* rearranged, initially bare β-Si₃N₄(0001) with 1.3 N/nm² each replaced by 3 Br, 1.50 nm² slab cell: r2SCAN+rVV10 (remark: a rebuilt layer, which a real surface needn't reach; from a provisional projection) mean ICOHP of the intact back bonds to N before the modification (surface Si bonded to 1 Br of the added atoms) -7.50 eV, mean ICOHP of the intact back bonds to N after the modification (surface Si bonded to 1 Br of the added atoms) -7.89 eV
* GaN (101̄0) slab with every top Ga bonded to one OH and every top N to one H, plus 4.1 adsorbed HCl per nm², 0.99 nm² slab cell: r2SCAN+rVV10 (remark: a rebuilt layer, which a real surface needn't reach; from a provisional projection) mean ICOHP of the intact back bonds to N before the modification (surface Ga bonded to 1 Cl of the added atoms) -5.52 eV, mean ICOHP of the intact back bonds to N after the modification (surface Ga bonded to 1 Cl of the added atoms) -5.58 eV
* initially unpassivated TiN(100) with iodine adsorbed to an areal density of 11.2 atoms/nm², 0.71 nm² slab cell: r2SCAN+rVV10 (remark: a rebuilt layer, which a real surface needn't reach; from a provisional projection) mean ICOHP of the intact back bonds to N before the modification (surface Ti bonded to 1 I of the added atoms) -3.52 eV, mean ICOHP of the intact back bonds to N after the modification (surface Ti bonded to 1 I of the added atoms) -3.36 eV
* NbN(100), starting from the clean surface, with 5.2 N per nm² each exchanged for 3 F, 0.78 nm² slab cell: r2SCAN+rVV10 (remark: a rebuilt layer, which a real surface needn't reach; from a provisional projection; the slab may be too thin) mean ICOHP of the intact back bonds to N before the modification (surface Nb bonded to 2 F of the added atoms) -3.75 eV, mean ICOHP of the intact back bonds to N after the modification (surface Nb bonded to 2 F of the added atoms) -4.23 eV